Formula	Symmetry	Method	Remark	Result
2H-molybdenum(IV) selenide	P63/mmc, No. 194	r2SCAN + SOC	The undoped crystal's own electrons and holes change the coefficient by 10 μV/K or more up to 10¹⁸ per cm³ at 900 K, and the second set's often at heavier doping and lower temperature too. Those values hang on the gap, and on giving electrons and holes the same relaxation time. r2SCAN usually makes a gap too narrow. HSE06 gives these bands a gap of 1.46 eV	undoped Seebeck coefficient at 600 K in the density-of-states scattering model 650 μV K⁻¹; undoped Seebeck coefficient at 900 K in the density-of-states scattering model 469 μV K⁻¹
HfBaOS2	P4/mmm, No. 123	r2SCAN + SOC	-	undoped Seebeck coefficient at 900 K in the density-of-states scattering model -852 μV K⁻¹